Formula; Symmetry; Method; Result
CaHgCl₄; P2₁/c, #14; G0W0 with spin-orbit coupling; computed band gap 4.16 eV
LuRh₂In; Fm3̄m, #225; r²SCAN; magnetic moment 0.00 μB/atom
BeAs; P2₁/m, #11; r²SCAN; formation energy -0.19 eV/atom
RaPdH₂; P4/mmm, #123; r2SCAN+rVV10; "density 8.60 g/cm³; energy above competing phases 50 meV/atom; cohesive energy 3.18 eV/atom; states at Fermi level 0.19 per eV per atom"
Na₃Hg₆Sn₄F₂₃; P1, #1; r²SCAN; volume 17.2 Å³/atom
BaSrSnO₄; I4mm, #107; a calculation of effective masses (r2SCAN on HSE06's structure, without spin-orbit coupling); "hole mass in the lightest direction 1.24 mₑ; hole mass in the heaviest direction 3.23 mₑ; holes' distance to the next band at their edge 0.31 eV; electrons' least distance to the next band, among the states near their edge 1.43 eV; holes' least distance to the next band, among the states near their edge 0.15 eV; distance from the electrons' edge to the other spin's 0.00 eV"
Sb₂O₂(CO₃); Cc, #9; G0W0 with spin-orbit coupling; computed band gap 5.45 eV
BaPd2S4; P21/m; an independent-particle absorption spectrum (r2SCAN+rVV10, shifted to HSE06's gap); "birefringence at 589 nm 0.393; refractive index at 589 nm 3.71; computed height of the onset of absorption above the band gap 0.28 eV"
calcite CaCO3; R-3c; HSE; computed band gap 7.12 eV
GeOS; Cmc2₁, #36; r2SCAN+rVV10; "lowest optical vibration at Γ 93 cm⁻¹; highest vibration at Γ, with the longitudinal shift 921 cm⁻¹"
Ni2Si5P7; C2; r²SCAN; formation energy -0.30 eV/atom
LiCrSe₂; I4₁/amd, #141; r2SCAN+rVV10; "density 4.95 g/cm³; cohesive energy 3.67 eV/atom; states at Fermi level 0.116 per eV per atom"